La2TiNbGe2 (P-4m2, #115), (001) plane strained biaxially by +2%, remaining dimensions unchanged by hybrid DFT (HSE06) (remark: without LO-TO splitting) -> highest zone-center phonon 246 cm-1